DFT results

Recoil-free γ-ray resonance absorption by iridium-193 in CaMg4Ir intermetallic (No. 51) was studied in r²SCAN, where its Ir Mössbauer ΔEQ equals -1.17 mm/s, its principal EFG component Vzz at the Ir site equals -7.54 ×10²¹ V/m² and its electric field gradient asymmetry η at the iridium nucleus equals 0.16.
Within HSE06 + spin-orbit coupling, BaNiN3 (C2/m) is found to have an intrinsic S at 900 K of 239 μV K⁻¹.
Within r2SCAN+rVV10, potassium cerium indium selenide (K3Ce3InSe8) (No. 166) is found to have an In NQCC (absolute value) of 6.09 MHz and a maximum indium nuclear quadrupole resonance (NQR) frequency of 1.01 MHz.
AuBS2 (No. 15) was studied in r2SCAN+rVV10, where its maximum boron nuclear quadrupole resonance (NQR) frequency equals 0.101 MHz.
NiIrCuGa intermetallic (No. 47) was studied in r²SCAN, where its Ir NQCC (absolute value) equals 344 MHz and its maximum iridium nuclear quadrupole resonance (NQR) frequency equals 178 MHz.
Within r2SCAN + spin-orbit coupling, MoMnIr6 intermetallic (No. 123) is found to have a m_orb(Mo) for M ∥ c of 0.014 Bohr magnetons and a μ_orb of Mo (spins ∥ [110]) of -0.005 Bohr magnetons.
Within r²SCAN, Cu2HgSiSeS3 (No. 8) is found to have an RMS atomic displacement (Cu, a axis, 298 K) of 0.126 Å, an rms displacement of Cu along the b axis at 298 K of 0.132 Å, a 298 K rms displacement ⟨u_c²⟩^(1/2) of copper atoms of 0.130 Å, an RMS atomic displacement (Hg, a axis, 298 K) of 0.128 Å, an rms displacement of Hg along the b axis at 298 K of 0.147 Å and a 298 K rms displacement ⟨u_c²⟩^(1/2) of mercury atoms of 0.142 Å.
calcium rhodium iridium germanide (Ca2Rh3IrGe4) (No. 115) was studied in r²SCAN, where its Ir NQCC (absolute value) equals 78.4 MHz and its maximum iridium nuclear quadrupole resonance (NQR) frequency equals 39.2 MHz.
Within r2SCAN with HSE06 band edges, interstitial Te in Be2TeSe (I-42d) is found to have a transition level (0/2+) above Ev of 0.27 eV, a transition level (0/2+) below Ec of 2.68 eV, a transition level (2−/0) above Ev of 2.70 eV and a transition level (2−/0) below Ec of 0.25 eV.
Within r²SCAN, CoNi4Ir (P-1) is found to have a principal EFG component Vzz at the Co site of 0.67 ×10²¹ V/m², a Co NQCC (absolute value) of 6.76 MHz, a maximum cobalt nuclear quadrupole resonance (NQR) frequency of 1.30 MHz, a principal EFG component Vzz at the Ir site of 1.09 ×10²¹ V/m² and an electric field gradient asymmetry η at the iridium nucleus of 0.29.
La_In in lanthanum indium oxide (La3InO6) (No. 36) (growth conditions giving the lowest defect formation energy) was studied in r2SCAN with HSE06 band edges (remark: further charges may be stable), where its formation energy with the Fermi level at midgap equals 0.70 eV.
Ba5Si2Sb (No. 140) was studied in r²SCAN, where its energy above the hull (EAH) equals 0.0 meV per atom, its crystal binding energy relative to isolated atoms equals 3.50 eV/atom, its electronic DOS g(EF) equals 0.02 per eV per atom, its bare electronic specific heat coefficient γ equals 0.40 mJ/(mol K²) and its ΔEf with SOC equals -0.746 eV/atom.
Recoil-free γ-ray resonance absorption by iridium-193 in strontium iridium oxide (SrIrO3) (No. 63) was studied in r²SCAN, where its Ir Mössbauer ΔEQ equals 0.93 mm/s, its principal EFG component Vzz at the Ir site equals 5.62 ×10²¹ V/m² and its electric field gradient asymmetry η at the iridium nucleus equals 0.68.
Positive charge carriers (holes) in NZP-type BaZr4(PO4)6 was studied in HSE06 + spin-orbit coupling (remark: The holes are so heavy that they may hop rather than move in bands, which the calculation assumes), where its peak thermoelectric power factor per relaxation time at 300 K equals 4.9 ×10¹⁰ W/(m K² s), its peak thermoelectric power factor per relaxation time at 600 K equals 6.0 ×10¹⁰ W/(m K² s) and its peak thermoelectric power factor per relaxation time at 900 K equals 6.7 ×10¹⁰ W/(m K² s).
Cr2SiO4 (No. 70) was studied in r2SCAN + spin-orbit coupling, where its Cr orbital moment for magnetization along the a axis equals -0.012 Bohr magnetons.
Within r2SCAN+rVV10 with HSE06 band edges, Mn_Si in SiSe2 (No. 14) (site 4e, (x, y, z) = (0.12, 0.06, 0.12), μ limit with the lowest defect E_form) is found to have a formation energy in the +1 charge state with the Fermi level at the valence band maximum of 1.11 eV and a formation energy in the 0 charge state with the Fermi level at the valence band maximum of 1.26 eV.
Co_Li in Li3BN2 (No. 14) (site 4e, (x, y, z) = (0.24, 0.21, 0.31), μ limit with the lowest defect E_form) was studied in r2SCAN with HSE06 band edges, where its formation energy in the +1 charge state with the Fermi level at the valence band maximum equals -0.25 eV.
Within r2SCAN + spin-orbit coupling, Cr2CAs (R-3m) is found to have a m_orb(Cr) for M ∥ c of -0.014 Bohr magnetons, a m_orb(As) for M ∥ c of 0.004 Bohr magnetons, a Cr orbital moment for magnetization along the a axis of -0.008 Bohr magnetons and an As orbital moment for magnetization along the a axis of 0.001 Bohr magnetons.
dysprosium cobalt carbide (DyCoC2) (No. 38) was studied in r²SCAN, where its color coordinate a* equals 4 and its CIELAB yellow-blue coordinate b* equals -7.
Within r²SCAN, Fe2Pt intermetallic (No. 62) is found to have a principal EFG component Vzz at the Pt site of 1.37 ×10²¹ V/m² and an electric field gradient asymmetry η at the platinum nucleus of 0.39.
Within r²SCAN, recoil-free γ-ray resonance absorption by gold-197 in Ca5Ag2Au2 intermetallic (No. 64) is found to have an Au Mössbauer ΔEQ of -1.27 mm/s, a principal EFG component Vzz at the Au site of -11.9 ×10²¹ V/m² and an electric field gradient asymmetry η at the gold nucleus of 0.04.
Within HSE06 + spin-orbit coupling, electron carriers in barium niobium oxide (Ba6Nb2O11) (No. 1) is found to have a Seebeck coefficient α for a doping density of 1e+18/cm³ at 900 K of -743 μV K⁻¹, a Seebeck coefficient α for a doping density of 1e+19/cm³ at 900 K of -545 μV K⁻¹, a Seebeck coefficient α for a doping density of 1e+20/cm³ at 900 K of -347 μV K⁻¹ and a Seebeck coefficient α for a doping density of 1e+21/cm³ at 900 K of -149 μV K⁻¹.
Within r2SCAN + spin-orbit coupling, Fe4Pd5 intermetallic (No. 193) is found to have a magnetocrystalline anisotropy coefficient of -0.36 MJ/m³ and a magneto-crystalline anisotropy energy E_MCA of -0.072 meV per magnetic atom.
potassium ytterbium mercury fluoride (K2YbHgF6) (No. 5) was studied in r²SCAN, where its total DOS at the Fermi energy calculated with SOC equals 0.23 per eV per atom.
copper chromium rhodium selenide (CuCr4RhSe8) (No. 216) was studied in r²SCAN, where its electronic DOS g(EF) equals 0.29 per eV per atom and its bare electronic specific heat coefficient γ equals 9.4 mJ/(mol K²).
Interstitial O in NaI3O8 (P-4) was studied in r2SCAN with HSE06 band edges, where its number of singly occupied orbitals in the 0 charge state equals 0.00.
Within r2SCAN+rVV10, thallium plutonium bromide (TlPuBr6) (No. 148) is found to have an unsigned on-site spin magnetic moment (Pu, w/ SOC) of 3.26 Bohr magnetons.
Electron carriers in HfSiTe (No. 129) was studied in r2SCAN + spin-orbit coupling (remark: The undoped crystal's own electrons and holes change the coefficient by 10 μV/K or more up to 10²¹ per cm³ at 300 K, up to 10²¹ at 600 K and up to 10²¹ at 900 K, and the second set's often at heavier doping and lower temperature too. Those values hang on the overlap, and on giving electrons and holes the same relaxation time. r2SCAN can close a real gap. HSE06 gives these bands no gap), where its Seebeck coefficient α for a doping density of 1e+18/cm³ at 600 K equals -4 μV K⁻¹ and its Seebeck coefficient α for a doping density of 1e+19/cm³ at 600 K equals -4 μV K⁻¹.
MgBi intermetallic (No. 12) was studied in r2SCAN+rVV10, where its luminous transmittance of a 10 nm thick film equals 37 %.
Au2ZnSn intermetallic (No. 59) was studied in r²SCAN, where its principal EFG component Vzz at the Au site equals 17.7 ×10²¹ V/m², its electric field gradient asymmetry η at the gold nucleus equals 0.98, its Au NQCC (absolute value) equals 234 MHz and its maximum gold nuclear quadrupole resonance (NQR) frequency equals 134 MHz.
Fe2Pd6Au intermetallic (No. 12) was studied in r2SCAN + spin-orbit coupling, where its magnetocrystalline anisotropy coefficient equals 0.19 MJ/m³, its magneto-crystalline anisotropy energy E_MCA equals 0.077 meV per magnetic atom and its magnetic anisotropy field HK equals 0.63 T.
CoIrGa2 intermetallic (No. 225) was studied in r2SCAN + spin-orbit coupling, where its magnetocrystalline anisotropy coefficient equals -7.12 MJ/m³ and its magneto-crystalline anisotropy energy E_MCA equals -2.3 meV per magnetic atom.